Calculated properties

Formula & Symmetry & System & Functional & Remark & Indium 3d core-electron binding energy minus its value at the same site in the defect-free lattice [eV] & In 3d core-level binding energy shift relative to the average over In sites in the perfect crystal [eV] \\
\hline
ZnGaInO$_4$ & P2/m & P at the O position (P$_{O}$), Ga and Zn ordered in rows, charge -1, on the O site with 1 Zn at 1.98 Å and 3 In at 2.15 to 2.17 Å, atom: In with 5 O at 2.09 to 2.32 Å and 1 P at 2.39 Å, 2.4 Å from the defect & PBEsol ΔSCF on r2SCAN geometries & such values missed their lab check, which had only other elements & -0.57 & -0.55 \\